initially clean Cu(100) with 7.9 Cl atoms added per nm², recoil ejection of Cl from the surface, kick along the outward normal to the Cl atom, which has 4 Cl-Cu bonds to the surface and is outermost, 1.01 nm² cell at 0 K / r²SCAN molecular dynamics (remark: this method missed its lab check on differences between elements' cohesive energies; the fragment may still share charge with the slab where its flight was stopped; from the kinematics of one elastic head-on hit from behind, so not a sputtering threshold) / min. He ion impact energy for threshold recoil 9.36 eV / min. Ne ion impact energy for threshold recoil 3.69 eV / min. Ar ion impact energy for threshold recoil 3.42 eV / min. Kr ion impact energy for threshold recoil 4.08 eV / min. Xe ion impact energy for threshold recoil 5.10 eV / minimum electron kinetic energy needed to reach the recoil threshold 52.4 keV
tantalum carbide in Fm-3m, in tension along [111], other stresses relaxed / DFT (r2SCAN) (remark: past the first instability in r2SCAN) / transverse strain along [1-10] at 12.5% tensile strain -2.7 % / transverse strain along [1-10] at 15% tensile strain -3.0 % / transverse strain along [1-10] at 17.5% tensile strain -3.4 % / transverse strain along [1-10] at 20% tensile strain -3.8 % / transverse strain along [1-10] at 22.5% tensile strain -4.2 % / transverse strain along [1-10] at 25% tensile strain -4.5 %